{"compound": "As vacancy decorated with 2 F atoms in the interfacial region of Al2O3 on cation-terminated In0.5Ga0.5As(001)", "system": "distance into In0.5Ga0.5As from interface 1: 2.0 Å (upper cation-terminated (001) face of In0.5Ga0.5As, Al2O3 overlayer)", "method": "TASK", "remark": "one site in one model; the same calculation in HSE06 missed its lab check", "transition level above valence band of In0.5Ga0.5As (+1/-1) [eV]": 0.68}